Computed values

## SrCa3FePtO8 (Amm2)
PBEsol results
DOS near E_F (about ±0.4 eV): 0.274 states/eV per atom
spin polarization near the Fermi level: -34.85 %
largest on-site spin moment: 2.916 μB

## HfTa2MoC4 (I-4m2), Sn-for-Ta substitution (Sn_Ta) (site 1 of 2), doped with 6.25% tin
r2SCAN+rVV10+SOC results
DOS near E_F (about ±0.4 eV): 0.334 states/eV per atom

## Y2PSe (Cmcm)
r2SCAN results
DOS near E_F (about ±0.4 eV): 0.363 states/eV per atom

## Ba4TaRu3O12 (R-3m), neutral O vacancy defect (Vac_O) (next to 2 Ru), 40 atoms per supercell
PBEsol results
DOS near E_F (about ±0.4 eV): 0.437 states/eV per atom
spin polarization near the Fermi level: -21.43 %
total spin moment m_s of the cell: 4.613 μB
largest on-site spin moment: 0.658 μB

## SnSb11 (P3m1)
MS-PBEl results
DOS near E_F (about ±0.4 eV): 0.270 states/eV per atom

## Sc2FeRu3C2P2 (Cm)
r2SCAN results
DOS near E_F (about ±0.4 eV): 0.418 states/eV per atom
mixing enthalpy with respect to Cmcm ScFe2CP and Cmcm ScRu2CP: 12.66 meV/atom

## Sr2Pt3Sn (R-3m), neutral H interstitial (H_i), 24 atoms per supercell
HSE06 results
DOS near E_F (about ±0.4 eV): 0.348 states/eV per atom

## titanium (P6/mmm), substitutional Co (Co_Ti) (11-fold site), substitution level 1/36
r2SCAN results
DOS near E_F (about ±0.4 eV): 1.069 states/eV per atom

## Zr2Pd2Ag2InAl (P-4m2), neutral In vacancy defect (Vac_In), 32 atoms per supercell
WC results
DOS near E_F (about ±0.4 eV): 0.503 states/eV per atom

## BaCuBi (P-6m2)
vdW-DF2 results
DOS near E_F (about ±0.4 eV): 0.305 states/eV per atom

## Hf6PtAl2 (P-62m), Zn-for-Al substitution (Zn_Al), substitution level 1/6
HSE06 results
DOS near E_F (about ±0.4 eV): 0.648 states/eV per atom

## TiMoTe4 (P-3m1), I-for-Te substitution (I_Te) (site 1 of 4), substitution level 1/24
rev-vdW-DF2 results
DOS near E_F (about ±0.4 eV): 0.434 states/eV per atom

## In3GaN2As2 (Amm2), neutral N-on-As antisite (N_As), 32 atoms per supercell
r2SCAN+SOC results
DOS near E_F (about ±0.4 eV): 0.109 states/eV per atom

## Ba3Fe2SnO9 (P4/mmm), neutral Ba vacancy defect (Vac_Ba) (site 2 of 2), 30 atoms per supercell
SCAN results
DOS near E_F (about ±0.4 eV): 0.283 states/eV per atom
spin polarization near the Fermi level: -24.44 %
total spin moment m_s of the cell: 16.11 μB
largest on-site spin moment: 3.252 μB

## Ga3Al3N4P2 (P3m1)
PBEsol results
DOS near E_F (about ±0.4 eV): 0.072 states/eV per atom

## Ru2ZnO6 (P42/mnm)
r2SCAN results
remark: doubtful: the average over energy may be far from the value at the Fermi level itself, and can even change the other way
DOS near E_F (about ±0.4 eV): 0.558 states/eV per atom

## TaCo4Cu (F-43m)
v2-sregTM results
DOS near E_F (about ±0.4 eV): 1.046 states/eV per atom
spin polarization near the Fermi level: -40.82 %
largest on-site spin moment: 1.082 μB

## RaCoTeO6 (P312)
mBEEF results
DOS near E_F (about ±0.4 eV): 0.330 states/eV per atom
spin polarization near the Fermi level: -91.84 %
largest on-site spin moment: 0.616 μB

## Ta5Nb2MoC8 (C2/m), Ti-for-Ta substitution (Ti_Ta) (site 1 of 4), substitution level 1/10
HSE06 results
DOS near E_F (about ±0.4 eV): 0.271 states/eV per atom

## ScTe (P63/mmc), Cu substituting for Sc, 1 in 16
HSE06 results
DOS near E_F (about ±0.4 eV): 0.434 states/eV per atom

## NbRh3 (Pm-3m), Al substituting for Rh, 16.7% Al
LDA results
DOS near E_F (about ±0.4 eV): 0.667 states/eV per atom

## HfTi4Mo3Si8 (Pmm2), C-for-Si substitution (C_Si) (site 2 of 4), substitution level 1/16
HSE06 results
DOS near E_F (about ±0.4 eV): 0.395 states/eV per atom

## SrAu2Ga (P63/mmc), Cd substituting for Au, 1 in 16
PBEsol results
DOS near E_F (about ±0.4 eV): 0.472 states/eV per atom

## Ag15InSn4 (P4/mmm), neutral Sn-on-Ag antisite (Sn_Ag) (site 1 of 6), 40 atoms per supercell
r2SCAN results
DOS near E_F (about ±0.4 eV): 0.300 states/eV per atom